| Formula | Space group | Method | net magnetic moment μ [Bohr magnetons per atom] |
|---|---|---|---|
| PdTe2 | Pa-3 | r2SCAN | 0.00 |
| O12Si5Zn2 | C2 | r2SCAN+rVV10 | 0.00 |
| Ca8Sn | I4/mmm | r2SCAN | 0.00 |
| antifluorite Rb2O | Fm-3m | r2SCAN+rVV10 | 0.00 |